Calculated properties

## AcCaIr₃Ru (R3m)
DFT (PBE) results
heat of formation: -0.4 eV per atom

## AcAlGeO₅ (Pbam)
r2SCAN meta-GGA results
heat of formation: -2.9 eV per atom

## rubidium aluminum molybdate (P3̄m1)
r2SCAN+rVV10 results
heat of formation: -2.5 eV per atom

## potassium tetracyanothallate(III) (Cmmm)
r2SCAN meta-GGA results
heat of formation: 0.4 eV per atom

## BiRhY (F4̄3m)
r2SCAN meta-GGA results
heat of formation: -0.8 eV per atom

## ilmenite-type MnNiO₃ (R3̄)
r2SCAN+U results
heat of formation: -1.7 eV per atom

## SiBrCl (P21/m)
r2SCAN+D4 results
heat of formation: -0.9 eV per atom

## PtTi₂Zr (P4₂/mmc)
r2SCAN+rVV10 results
heat of formation: -0.6 eV per atom